Simulation summary

CuTaO<sub>3</sub> (copper tantalum oxide) in C2/m / r2SCAN / bulk modulus K: 62 GPa
GdThSb<sub>2</sub> (gadolinium thorium antimonide) in R-3m / r2SCAN+rVV10 / bulk modulus K: 74 GPa
K<sub>2</sub>MgTe<sub>2</sub> (potassium magnesium telluride) in Ibam, spin polarisation off / r2SCAN / bulk modulus K: 18 GPa
luzonite-type In<sub>3</sub>GaAs<sub>4</sub> in P-43m / r2SCAN+rVV10 / bulk modulus K: 63 GPa
BaNiF4 in Cmc21 / r2SCAN / bulk modulus K: 63 GPa
Sc-Os-Pt compound Sc<sub>2</sub>OsPt in Fm-3m / r2SCAN / bulk modulus K: 170 GPa
CuBe4Al in F-43m / r2SCAN / bulk modulus K: 132 GPa
Mn-Fe-Al compound MnFeAl in P4/nmm / r2SCAN / bulk modulus K: 108 GPa
Sc<sub>4</sub>GeTe<sub>3</sub> in P6<sub>3</sub>/mmc / r2SCAN / bulk modulus K: 70 GPa
Cu-Zn-Ga compound Cu<sub>4</sub>Zn<sub>3</sub>Ga<sub>2</sub> in R-3m / r2SCAN / bulk modulus K: 113 GPa
Sr<sub>2</sub>ErBiO<sub>6</sub> (strontium erbium bismuth oxide) in P2<sub>1</sub>/c / r2SCAN / bulk modulus K: 134 GPa
Cu<sub>2</sub>MoBr<sub>6</sub> (copper molybdenum bromide) in C2/m / r2SCAN+rVV10 / bulk modulus K: 24 GPa